Computed values

AlRe2O6 (space group P4_2/mnm, #136) was studied in r2SCAN meta-GGA, where its mean atomic volume equals 10.0 Å3/atom. Within r2SCAN meta-GGA, Ti4NbN4 (space group Cm, #8) is found to have a mean atomic volume of 10.7 Å3/atom. Measurements on ZrSiO4 (I41/amd) find a density of 4.6 g/cm³ (zircon, pycnometry). zircon (ZrSiO4) was studied in r2SCAN meta-GGA, where its mass per unit volume equals 4.63 g cm⁻³, its formation energy with respect to competing phases equals -40 meV per atom and its crystal binding energy relative to isolated atoms equals 7.04 eV per atom. Within r²SCAN+rVV10, Zn6As2Se3 (space group I-4m2, #119) is found to have a formation energy from the elements of -0.52 eV per atom. Na3VF6 (space group Ia-3) was studied in HSE06 hybrid DFT, where its formation energy from the elements equals -3.10 eV per atom. Within r2SCAN meta-GGA, the (10-14) facet of Y3Zn2Al2Si4 (space group P6_3/mmc, #194) is found to have a surface formation energy of 1.30 J/m^2. Within r2SCAN meta-GGA, the (107) facet of Mo10Re3Al (space group P4/mmm, #123) is found to have a surface formation energy of 3.01 J/m^2. Ba2CuTeO6 (space group C2/m, #12) was studied in r²SCAN+U, where its calculated Kane energy at the minimum direct band gap equals 0.01 eV, its calculated absorption onset offset E_onset − E_g equals 0.24 eV, its 589 nm birefringence equals 0.293 and its RI at 589 nm equals 2.34. Mg2AlB4O (space group R-3m) was studied in r2SCAN meta-GGA, where its r2SCAN electron-phonon resistivity at 300 K in the lowest-resistivity direction, including any SOC correction equals 4.04 μΩ cm. Within GW (G0W0 from r²SCAN), MgAlSiP3 (space group Cm, #8) is found to have a calculated energy band gap of 1.63 eV. Ti4MoN2 (space group I4/mmm, #139) (spin-orbit: if heavy) was studied in r²SCAN with the coupling to phonons, where its r2SCAN electronic specific heat coefficient γ, including any spin-orbit correction equals 20.28 mJ/(mol K²). LaGa(BO3)2 (space group R-3, #148) (temperature: 300) was studied in Boltzmann equation in r²SCAN, where its lattice thermal conductivity (κ_xx + κ_yy + κ_zz)/3 at 300 K (r2SCAN, BTE) equals 4.04 W/(m K), its lattice thermal conductivity along the least conductive direction at 300 K (r2SCAN) equals 3.30 W/(m K), its anisotropy factor κ_lat(max)/κ_lat(min) at T = 300 K from the BTE with the r2SCAN meta-GGA equals 1.32, its r2SCAN Boltzmann-equation mean phonon linewidth relative to frequency at 300 K equals 3.26 % and its relative coherence contribution to the lattice thermal conductivity at 300 K (BTE, r2SCAN) equals 9.91 %.